Simulation summary

Crystal  Symmetry  System  Theory  Remark  Result
MgCaS₂  P3m1  -  r2SCAN meta-GGA  -  net magnetic moment μ 0.00 μB/atom
Ni₃PrSb₂  C2/m  -  r2SCAN meta-GGA  -  E_form -0.54 eV atom⁻¹
ZnAg₂GeSe₂S₂  C2  -  r2SCAN+rVV10  -  ρ_calc 5.28 g/cc; energy relative to competing phases 42 meV atom⁻¹; cohesive energy E_c 3.34 eV atom⁻¹
InNaTe₂  I4/mcm  -  DD-RSH-CAM with spin-orbit coupling  -  theoretical DD-RSH-CAM direct–fundamental gap difference E_g,dir − E_g 0.26 eV
BiAg₃Te₄  C2/m  (001) face  r2SCAN+rVV10  -  specific surface energy 0.35 J/m^2
Bi₁₆SiO₄₀S₇  P1  (100) face  r2SCAN meta-GGA  may be polar  specific surface energy 0.52 J/m^2
Zr₂₃CrN₁₂  Pmm2  -  r2SCAN meta-GGA  -  largest local moment 2.61 μB; magnetisation μ_0M 0.00 T; absolute value of the spin polarization at E_F 0.00 %
GaBeCuSe₃  C222₁  (310) face, slab: large  the study of adsorption in HSE06 (starting from r2SCAN's structures)  at this coverage  hydrogen adsorption energy calculated with the HSE06 hybrid functional 0.71 eV